Simulation summary

Within PBEsol, A15 V₃As [#223] (remark: without LO-TO splitting) is found to have a highest zone-center phonon frequency of 298 cm-1.